Simulation summary

monoclinic Ca₂Mn₂N₃ (C2/m, #12)
functional: r²SCAN
44 component of the elastic stiffness tensor in Voigt notation: 40.3 GPa
55 component of the elastic stiffness tensor in Voigt notation: 70.5 GPa
66 component of the elastic stiffness tensor in Voigt notation: 68.7 GPa
15 component of the elastic stiffness tensor in Voigt notation: -7.4 GPa
25 component of the elastic stiffness tensor in Voigt notation: 11.3 GPa
35 component of the elastic stiffness tensor in Voigt notation: 10.7 GPa

CoP4O11 (P21/c)
functional: r2SCAN+U
Co atomic magnetic moment μ(Co): 2.66 Bohr magnetons